non-crystalline In-Zn oxide of metal composition In:Zn = 1:5, O atom (neighbours Zn at 1.89 Å (which has 3 O), Zn at 1.91 Å (4 O), In at 2.03 Å (4 O); 3.22 Å from the defect) at an O vacancy (charge +1; the missing O was bonded to 1 In and 3 Zn; nearest metals Zn at 1.3 Å, Zn at 1.7 Å, Zn at 2.3 Å, In at 2.6 Å and Zn at 3.3 Å)
functional: r²SCAN
remark: not checked against measurements; a learned potential made the glass; it may ionize in a larger cell; this form is never the stable one in HSE06
one-third of the trace of the ¹⁷O hyperfine tensor: -21.4 MHz
¹⁷O hyperfine tensor eigenvalue closest to zero: -13.9 MHz
principal ¹⁷O HFCC (middle in magnitude): -14.5 MHz
largest-magnitude ¹⁷O A-tensor principal component: -35.8 MHz

melt-quenched amorphous InGaZnO₄ (quench rate 3 K/ps), O atom (neighbours Ga at 1.87 Å (which has 4 O), Ga at 1.95 Å (5 O), In at 2.14 Å (5 O); 2.82 Å from the defect) at an O vacancy (charge +1; the missing O was bonded to 2 In and 1 Zn; nearest metals In at 2.0 Å, In at 2.1 Å, Zn at 2.1 Å, Ga at 2.9 Å and Zn at 3.4 Å)
functional: r²SCAN
remark: not checked against measurements; a learned potential made the glass; this form is never the stable one in HSE06
one-third of the trace of the ¹⁷O hyperfine tensor: -83.0 MHz
¹⁷O hyperfine tensor eigenvalue closest to zero: -68.0 MHz
principal ¹⁷O HFCC (middle in magnitude): -69.0 MHz
largest-magnitude ¹⁷O A-tensor principal component: -111 MHz

amorphous In-Ga-Zn oxide (In:Ga:Zn = 4:2:3), O atom (neighbours Ga at 1.80 Å (which has 4 O), Ga at 1.84 Å (3 O), In at 2.21 Å (6 O); 2.9 Å from the defect) at an O vacancy (charge +1; the missing O was bonded to 1 In, 1 Ga and 2 Zn; nearest metals Ga at 1.9 Å, Zn at 2.2 Å, Zn at 2.2 Å, In at 2.9 Å and Ga at 3.2 Å)
functional: r²SCAN
remark: not checked against measurements; a learned potential made the glass; this form is never the stable one in HSE06
one-third of the trace of the ¹⁷O hyperfine tensor: -30.9 MHz
¹⁷O hyperfine tensor eigenvalue closest to zero: -22.2 MHz
principal ¹⁷O HFCC (middle in magnitude): -22.6 MHz
largest-magnitude ¹⁷O A-tensor principal component: -47.8 MHz

non-crystalline In-Ga oxide of metal composition In:Ga = 1:5, O atom (neighbours Ga at 1.83 Å (which has 4 O), Ga at 1.90 Å (4 O), In at 2.16 Å (5 O); 2.46 Å from the defect) at an O vacancy (charge +1; the missing O was bonded to 1 In and 2 Ga; nearest metals Ga at 2.1 Å, In at 2.1 Å, Ga at 2.6 Å, Ga at 2.9 Å and Ga at 3.4 Å)
functional: HSE06 on r2SCAN geometries
remark: not checked against measurements; a learned potential made the glass; it may ionize in a larger cell; this form is never the stable one in HSE06
one-third of the trace of the ¹⁷O hyperfine tensor: -168 MHz
¹⁷O hyperfine tensor eigenvalue closest to zero: -158 MHz
principal ¹⁷O HFCC (middle in magnitude): -160 MHz
largest-magnitude ¹⁷O A-tensor principal component: -187 MHz

non-crystalline Ga-Zn oxide of metal composition Ga:Zn = 1:2, O atom (neighbours Zn at 1.95 Å (which has 3 O), Zn at 1.97 Å (4 O), Zn at 2.07 Å (4 O), Zn at 2.09 Å (4 O); 2.71 Å from the defect) at interstitial H (charge 0; as H on metal; nearest metals Zn at 1.7 Å, Zn at 1.9 Å, Ga at 2.9 Å, Zn at 3.6 Å and Ga at 3.7 Å)
functional: LAK on r2SCAN geometries
remark: a learned potential made the glass; the structure isn't a minimum in HSE06; this form is never the stable one in HSE06
one-third of the trace of the ¹⁷O hyperfine tensor: -34.0 MHz
¹⁷O hyperfine tensor eigenvalue closest to zero: -14.3 MHz
principal ¹⁷O HFCC (middle in magnitude): -14.8 MHz
largest-magnitude ¹⁷O A-tensor principal component: -73.1 MHz

amorphous 5:1:3 indium-gallium-zinc oxide, O atom (neighbours In at 2.00 Å (which has 5 O), In at 2.04 Å (5 O), In at 2.09 Å (6 O); 2.96 Å from the defect) at an O vacancy (charge +1; the missing O was bonded to 3 In and 1 Zn; nearest metals Zn at 1.8 Å, In at 2.2 Å, In at 2.3 Å, In at 2.5 Å and In at 3.6 Å)
functional: r²SCAN
remark: not checked against measurements; a learned potential made the glass; it may ionize in a larger cell; this form is never the stable one in HSE06
one-third of the trace of the ¹⁷O hyperfine tensor: -35.6 MHz
¹⁷O hyperfine tensor eigenvalue closest to zero: -27.2 MHz
principal ¹⁷O HFCC (middle in magnitude): -27.4 MHz
largest-magnitude ¹⁷O A-tensor principal component: -52.3 MHz

amorphous 1:3:6 indium-gallium-zinc oxide, O atom (neighbours Ga at 1.89 Å (which has 5 O), Ga at 1.90 Å (3 O), In at 2.16 Å (6 O), Zn at 2.32 Å (5 O); 3.0 Å from the defect) at an O vacancy holding one H (charge 0; as H on metal; the missing O was bonded to 1 Ga and 2 Zn; nearest metals Ga at 1.7 Å, Zn at 1.8 Å, Zn at 2.2 Å, Zn at 2.6 Å and Ga at 3.2 Å)
functional: r²SCAN
remark: not checked against measurements; a learned potential made the glass; this form is never the stable one in HSE06
one-third of the trace of the ¹⁷O hyperfine tensor: -39.9 MHz
¹⁷O hyperfine tensor eigenvalue closest to zero: -33.1 MHz
principal ¹⁷O HFCC (middle in magnitude): -33.2 MHz
largest-magnitude ¹⁷O A-tensor principal component: -53.4 MHz

amorphous Ga-Zn oxide (Ga:Zn = 5:1), O atom (neighbours Ga at 1.89 Å (which has 4 O), Ga at 1.94 Å (4 O), Zn at 2.01 Å (4 O); 2.6 Å from the defect) at an O vacancy holding one H (charge 0; as H on metal; the missing O was bonded to 3 Ga; nearest metals Ga at 1.6 Å, Ga at 1.7 Å, Ga at 1.9 Å, Zn at 3.2 Å and Ga at 3.3 Å)
functional: HSE06 on r2SCAN geometries
remark: not checked against measurements; a learned potential made the glass; this form is never the stable one in HSE06
one-third of the trace of the ¹⁷O hyperfine tensor: -197 MHz
¹⁷O hyperfine tensor eigenvalue closest to zero: -179 MHz
principal ¹⁷O HFCC (middle in magnitude): -180 MHz
largest-magnitude ¹⁷O A-tensor principal component: -231 MHz

amorphous 1:2:1 indium-gallium-zinc oxide, O atom (neighbours Ga at 1.85 Å (which has 3 O), Ga at 1.86 Å (4 O), Zn at 1.99 Å (4 O); 2.88 Å from the defect) at an O vacancy (charge +1; the missing O was bonded to 1 In, 2 Ga and 1 Zn; nearest metals Ga at 1.8 Å, In at 2.4 Å, Ga at 2.4 Å, Zn at 2.4 Å and Ga at 3.5 Å)
functional: LAK on r2SCAN geometries
remark: not checked against measurements; a learned potential made the glass; this form is never the stable one in HSE06
one-third of the trace of the ¹⁷O hyperfine tensor: -50.7 MHz
¹⁷O hyperfine tensor eigenvalue closest to zero: -37.7 MHz
principal ¹⁷O HFCC (middle in magnitude): -38.0 MHz
largest-magnitude ¹⁷O A-tensor principal component: -76.3 MHz

amorphous In-Ga-Zn oxide (In:Ga:Zn = 1:4:1), O atom (neighbours Ga at 1.84 Å (which has 3 O), Ga at 1.85 Å (4 O), Zn at 1.98 Å (4 O); 3.17 Å from the defect) at an O vacancy (charge +1; the missing O was bonded to 2 Ga and 1 Zn; nearest metals Zn at 1.8 Å, Ga at 1.8 Å, Ga at 2.3 Å, Zn at 3.5 Å and In at 3.6 Å)
functional: HSE06 on r2SCAN geometries
remark: not checked against measurements; a learned potential made the glass; this form is never the stable one in HSE06
one-third of the trace of the ¹⁷O hyperfine tensor: -43.3 MHz
¹⁷O hyperfine tensor eigenvalue closest to zero: -28.0 MHz
principal ¹⁷O HFCC (middle in magnitude): -28.5 MHz
largest-magnitude ¹⁷O A-tensor principal component: -73.3 MHz

non-crystalline In-Ga oxide of metal composition In:Ga = 1:1, O atom (neighbours Ga at 1.85 Å (which has 4 O), Ga at 1.86 Å (3 O), In at 2.19 Å (5 O); 2.88 Å from the defect) at an O vacancy (charge +1; the missing O was bonded to 3 Ga; nearest metals Ga at 1.8 Å, Ga at 2.0 Å, Ga at 2.5 Å, In at 3.4 Å and Ga at 3.9 Å)
functional: r²SCAN
remark: not checked against measurements; a learned potential made the glass; it may ionize in a larger cell; this form is never the stable one in HSE06
one-third of the trace of the ¹⁷O hyperfine tensor: -90.0 MHz
¹⁷O hyperfine tensor eigenvalue closest to zero: -82.0 MHz
principal ¹⁷O HFCC (middle in magnitude): -82.0 MHz
largest-magnitude ¹⁷O A-tensor principal component: -105 MHz

amorphous 1:3:2 indium-gallium-zinc oxide, O atom (neighbours Ga at 1.83 Å (which has 4 O), Zn at 1.89 Å (4 O), Zn at 1.91 Å (4 O); 2.87 Å from the defect) at an O vacancy (charge +1; the missing O was bonded to 2 Ga and 2 Zn; nearest metals Zn at 1.4 Å, Ga at 1.8 Å, Zn at 2.3 Å, Ga at 2.3 Å and Ga at 3.4 Å)
functional: r²SCAN
remark: not checked against measurements; a learned potential made the glass; this form is never the stable one in HSE06
one-third of the trace of the ¹⁷O hyperfine tensor: -38.1 MHz
¹⁷O hyperfine tensor eigenvalue closest to zero: -25.7 MHz
principal ¹⁷O HFCC (middle in magnitude): -25.8 MHz
largest-magnitude ¹⁷O A-tensor principal component: -62.8 MHz